First-principles data

Within r2SCAN+rVV10, orthorhombic GaSCl (space group Pca2₁, no. 29) (remark: without LO-TO splitting) is found to have a highest Γ-point phonon frequency of 423 cm^-1.
tetragonal Zr₂Si (space group I4/mcm, no. 140) was studied in G₀W₀@r2SCAN, where its band narrowing at E_F from r2SCAN to G0W0 equals 3 %, its G0W0 occupied bandwidth (r2SCAN starting point) equals 10.16 eV and its Fermi-level renormalisation factor Z from single-shot GW on r²SCAN equals 0.70.
tetragonal spinel CuCr₂O₄ (temperature: 300, grain: 50, mass of: Cr, mass: 27.0) was studied in Boltzmann equation in r2SCAN+U, with Cr's mass set to 27 (remark: without scattering by spins), where its orientation-averaged phonon thermal conductivity at 300 K from the Boltzmann transport equation using r²SCAN+U and a modified mass for one element equals 6.55 W/(m·K), its phonon thermal conductivity κ_ph in the best heat-conducting direction at 300 K with the mass of one atomic species altered (Boltzmann transport, r2SCAN with a Hubbard U correction) equals 6.62 W/(m·K), its lattice thermal conductivity along the least conductive direction at 300 K (BTE, r2SCAN+U, atomic mass of one element modified) equals 6.40 W/(m·K), its lattice thermal conductivity anisotropy ratio κ_max/κ_min at 300 K (BTE, r2SCAN+U, one element's mass changed) equals 1.04, its mean lattice thermal conductivity κ_l at 300 K with all elements monoisotopic and one assigned a different mass (Boltzmann transport, r2SCAN with a Hubbard U) equals 6.57 W/(m·K) and its a-axis lattice thermal conductivity at 300 K (BTE, r2SCAN+U, atomic mass of one element modified) equals 6.62 W/(m·K).
Within linear response in r2SCAN, orthorhombic La₂InGa₂ (space group Cmmm, no. 65) is found to have a λ_ep (r2SCAN, with any SOC correction) of 0.55.
The (010) surface of orthorhombic SnGeO₄ (space group Cmmm, no. 65) was studied in r2SCAN+rVV10, where its IP equals 7.6 eV.
Pb2Ga2S5 (space group Pna21) was studied in r²SCAN, where its cell volume per atom equals 25 Å³/atom.
orthorhombic Y₃ThBi₄ (space group Cmmm, no. 65) was studied in r2SCAN+rVV10, where its formation enthalpy equals -1.1 eV atom⁻¹.
tetragonal Y₂Mg₃ (space group I4/mmm, no. 139) was studied in r²SCAN, where its modulus of elasticity in shear equals 28 GPa and its tensile modulus equals 69 GPa.